Calculated properties

crystal	symmetry	system	expt.	method	remark	result
monoclinic NiTi2As	P2_1/m	(010) face, slab thickness = 7.1 Å	-	SG4	-	density of states within about 0.2 eV of the Fermi level 1.120 states/eV per atom
tetragonal Cu4CsS3	P4/mmm	nickel incorporated on the copper sublattice, substitution level 1/16	-	r2SCAN	-	lattice constant a 3.934 Å; lattice constant c 9.729 Å; mean distance from the doped site to its 4 nearest neighbours 2.298 Å; change in volume per atom -0.293 %
cubic InNi3	Pm-3m	tin incorporated on the indium sublattice, substitution level 1/8	-	MACE-MPA-0 (machine-learned potential)	-	substitution energy -0.57 eV
pseudobrookite-type Ti2FeO5	-	(001) face, slab thickness = 15.0 Å	-	PBEsol	-	work function 3.75 eV
triclinic Cu2SrBaO3	P-1	-	-	MACE-MPA-0+D3(BJ) (machine-learned potential)	-	formation energy -1.77 eV/atom
SrCuGaN	P4/nmm	(100) surface, 3.7 Å film	-	r²SCAN+SOC	doubtful: it includes the strain energy of another functional's geometry	surface energy 0.93 J/m2
Ga6AlAs7	Imm2	neutral Ga vacancy (site 3 of 3), 28-atom cell, from the pure elements	-	PET-OMAD-S (machine-learned potential)	-	formation energy 3.09 eV
orthorhombic Al2Pt3Ni3	Fmmm	-	-	HSE06	doubtful: the cell isn't fully relaxed	density of states within about 0.4 eV of the Fermi level 0.237 states/eV per atom; spin polarisation near the Fermi level -32.93 %; largest spin moment on one atom 0.871 μB; energy of mixing from Ni3Al and Pt3Al in the Pm-3m structure -135.0 meV/atom
tetragonal Co3ZrSc2	P4/mmm	-	-	PBEsol	-	bulk modulus 132 GPa
orthorhombic Al2In2NP3	Pmm2	carbon incorporated on the phosphorus sublattice (site 1 of 2), substitution level 1/12	-	HSE06	-	calculated gap between filled and empty levels 0.000 eV
HfZr3Fe4Cu2	P1	-	-	PET-OMat-S (machine-learned potential)	-	shear modulus (Hill average) 41.16 GPa; Young's modulus (Hill average) 112.4 GPa; highest zone-centre vibration of the computed cell 271.4 cm⁻¹; energy of mixing from Zr2Fe2Cu and Hf2Fe2Cu in the C2/c structure 1.068 meV/atom; Poisson's ratio (Hill average) 0.365; longitudinal speed of sound in a polycrystal 4.757 km/s
SiC	P42/mnm	-	SiC (6H, P63mc): Knoop hardness = 2480 kgf/mm²; SiC (P63mc): transverse speed of sound = 7.64 km/s (ceramic, pressureless sintered Enhanced Hexoloy, residual porosity, density 3.156 g/cm3, ultrasonic); SiC (phase not stated): Poisson's ratio = 0.19 (bulk value), longitudinal speed of sound = 13.06 km/s (approximate)	GFN1-xTB (tight binding)	-	elastic constant C33 416.3 GPa; elastic constant C44 103.8 GPa; Poisson's ratio (Hill average) 0.264; Vickers hardness (empirical estimate) 16.38 GPa; longitudinal speed of sound in a polycrystal 10.98 km/s; transverse speed of sound in a polycrystal 6.216 km/s
trigonal MoTaN2	P-3m1	(11-20) face, slab thickness = 8.6 Å	-	LDA	-	density of states within about 0.2 eV of the Fermi level 0.462 states/eV per atom
CoPt2Ni	R-3m	(11-20) surface, 4.0 Å film	-	r2SCAN	-	mean distance to the nearest neighbour 2.493 Å; distance between the film's outermost nuclei 2.583 Å; shortest distance between two atoms 2.317 Å
monoclinic Al2La8Ge	C2/m	(001) face, slab thickness = 13.4 Å	-	HISS	-	work function 2.71 eV
trigonal SnSb11	P3m1	neutral antimony self-interstitial, Sb-rich environment, 48 atoms per supercell	-	PBEsol	-	formation energy 2.21 eV